DFT results

Task: estimate the r2SCAN-D4//ωB97X-D3(BJ) result for gaseous Mn(CO)2 (name: dicarbonylmanganese).
Answer: adiabatic ionization energy 7.21 eV

Q: What does HSE06-D3(BJ)//r2SCAN+rVV10 give for the reaction O-H* + Mo(NtBu)2(NMe2)2 → O-Mo(NtBu)2(NMe2)* + HNMe2 (Mo(NtBu)2(NMe2)2 = bis(tert-butylimido)bis(dimethylamido)molybdenum) at a full inhibitor layer of acetic acid (bound by AcOH + OH* → C2H3O2* + H2O; 3.4 per nm²), less one molecule per cell, on amorphous SiO2 with 4.1 OH per 100 Å² of surface (1.45 nm² cell) (remark: not checked against measurements; one patch of a glass that a learned potential made; the separated products may be too high; the slab has a lower form)?
A: The reaction energy (from the separated reactants to the separated products) is -1.02 eV.

Task: estimate the RPBE//rev-vdW-DF2 result for the reaction Ir(Me-amd)(CO)2* → Ir(CO)2* + Me-amd* on Al/Ir-terminated IrAl(110) (Me-amd: N,N'-dimethylacetamidinate) (remark: this method puts whole depositions too far uphill).
Answer: reaction energy (each species adsorbed separately) -0.66 eV

Task: estimate the rev-vdW-DF2//r2SCAN+rVV10 result for the reaction N-H* + HfI4 → N-HfI3* + HI on amorphous Si3N4 with 4.3 NH2 and 4.3 NH per nm² (1.16 nm² cell) (remark: r2SCAN+rVV10 missed its lab check on barriers; its edge-sharing tetrahedra may be unusually reactive; one patch of a glass that a learned potential made; the slab has a lower form).
Answer: transition-state energy (relative to the separated reactants) -1.11 eV

Task: estimate the rev-vdW-DF2 result for Cu(100) with one top-layer Cu atom replaced by B.
Answer: height of B above the clean surface's top atoms -0.51 Å, displacement of B from the lattice site 0.51 Å, distance from B to the nearest Cu 2.16 Å, Bader charge of B -0.26 e and largest displacement of a host atom 0.49 Å

Q: What does r2SCAN+rVV10 give for Zn and Hf co-doped wurtzite GaN (8.33% and 8.33% of cation sites, respectively) (stress-free, one quasi-random Ga40Zn4Hf4N48 cell)?
A: The mean Born effective charge of N (perpendicular to c) is -2.68 e and the mean Born effective charge of N (along c) is -2.85 e.

Q: What does HSE06 on r2SCAN geometries give for an O atom (bonded to 1 In and 2 Zn at 1.92 to 2.12 Å) in a-InGaZnO4 at a low density of 4.75 g/cm³ (defect-free, quenched sample 6) (remark: such values missed their lab check; a learned potential made the glass)?
A: The quadrupole coupling C_Q of ¹⁷O is 4.45 MHz.

Task: estimate the r2SCAN (VASP) result for germanium on a gallium site at an antiphase domain boundary lying on (110) in GaAs (gallium arsenide) in F-43m, No. 216 (after sliding sideways from the ideal structure, charge +1, relative to its site in the bulk) (remark: not checked against measurements).
Answer: site energy (0.9 Å from the fault's middle, beside 1 Ga and 3 As) -0.381 eV, site energy (3.0 Å from the fault's middle, beside 4 As) 0.032 eV, site energy (5.0 Å from the fault's middle, beside 4 As) -0.021 eV and site energy (7.0 Å from the fault's middle, beside 4 As) 0.022 eV

Q: What does RPBE on rescaled rev-vdW-DF2 geometries give for substitutional Zr on one Al site 4.7 Å below the Al-terminated θ-CuAl2(001) surface (remark: the same calculation in rev-vdW-DF2 missed its lab check on pure metals)?
A: The substitution energy (Zr taken from solid Zr, Al returned to solid Al) is -0.52 eV.

Task: estimate the HSE06 on r2SCAN+rVV10 geometries result for a freestanding (100)-oriented monoclinic HfO2 (P21/c) thin film with a thickness of 5 cation layers (bare) (remark: not checked against measurements; the k-mesh can miss a band edge).
Answer: ionisation energy (face with the higher vacuum level) 8.27 eV, ionisation energy (face with the lower vacuum level) 7.99 eV, electron affinity (face with the higher vacuum level) 2.96 eV, electron affinity (face with the lower vacuum level) 2.69 eV and calculated band gap (counting any surface states) 5.31 eV

Task: estimate the PBEsol on r2SCAN geometries result for Ta migration by the vacancy mechanism in WSi2 in I4/mmm (on W's site, paired with a vacancy of W, rich limits set by the pure elements or spontaneous vacancies, ignoring other compounds) (remark: the same calculation in r2SCAN missed its lab check; may not be converged with the cell's size; a structure wasn't relaxed in its final electronic state; an upper bound; diffusion in real samples may be far faster).
Answer: activation energy of diffusion with equilibrium vacancies (W-rich) 10.09 eV and activation energy of diffusion with equilibrium vacancies (Si-rich) 8.75 eV

Q: What does r2SCAN+rVV10 give for the etch step HF(g) → F (on 1 Ga) + H (on 1 O) (HF splitting its H-F bond, starting over Ga and O) on fluorinated β-Ga2O3(010), with 2.9 terminal F and 8.7 bridging F per nm² (1.37 nm² cell) (remark: the surface is metastable, as it has a lower form)?
A: The zero-point correction to the activation barrier (from the adsorbed state) is -0.07 eV, the zero-point correction to the transition-state energy (relative to the separated reactants) is 0.01 eV, the zero-point correction to the adsorption energy before reaction is 0.07 eV and the zero-point correction to the reaction energy (from the separated reactants to the product) is 0.12 eV.